{"compound": "In2O3", "space_group": "Pnma", "method": "r2SCAN+rVV10", "magnetization M [Bohr magnetons per atom]": 0.0}
{"compound": "Pd3AgBi", "space_group": "P21/m, monoclinic", "method": "r²SCAN", "magnetization M [Bohr magnetons per atom]": 0.0}
{"compound": "AgCr2Te4(111) surface", "space_group": "Fd-3m, cubic", "method": "r²SCAN", "electron work function [eV]": 4.6}
{"compound": "Sr2CoO4", "space_group": "I4/mmm", "method": "Meep, on r2SCAN", "wire grid polarizer contrast ratio at 248 nm [dB]": 9.9, "wire-grid transmission for the passed polarisation at 248 nm [%]": 61}